Simulation summary

* CuPd3Fe (Cmcm), (010)-oriented surface, 8.9 Å film: r2SCAN+rVV10 work function 4.86 eV